compound, space group, method, result
Au4MgLa2Si3, "P-4m2, no. 115", r2SCAN meta-GGA, mean interband ε2 from 800 to 2500 nm 27
MgCrF5, P21/c, r2SCAN+U, log moment slope with log volume 0.01; hydrostatic bulk modulus 51.0 GPa
ScHf2NbN4, P2/m, r2SCAN meta-GGA, mean Bader charge (Sc) 1.76 e; mean Bader charge (Hf) 2.15 e; mean Bader charge (Nb) 1.67 e; mean Bader charge (N) -1.94 e
La3ZnSi2, Pnma, r2SCAN meta-GGA, formation energy -0.67 eV per atom